We ran r2SCAN+rVV10//rev-vdW-DF2 on adsorbed Ti(NH₂)Cl₃ on N/Ti-terminated TiN(100) (remark: the same calculation in rev-vdW-DF2 missed its lab check) and found that its formation energy referenced to solid Ti and gas-phase HCl, NH₃ and H₂ is -8.75 eV.

We ran PBEsol ΔSCF on r2SCAN+rVV10 geometries on a C atom (in C8H21HfN2O2; bonded to 2 H, N and C; one of 2 alike) of the adsorbed product of the step O-Hf(NEtMe)3* + glycol → O-Hf(NEtMe)2(OCH2CH2OH)* + HNEtMe (earlier: Hf(NEtMe)4 binds at O-H and loses NEtMe as HNEtMe) on hydroxylated α-cristobalite SiO₂(101) (single silanols, 4.9 OH/nm²) (areal coverage of 0.61 per square nanometer) (remark: not checked against measurements; the product may have lower forms) and found that its C 1s binding energy shift relative to C bonded to 2 H, N and C in gas-phase Hf(NEtMe)4 is -0.01 eV.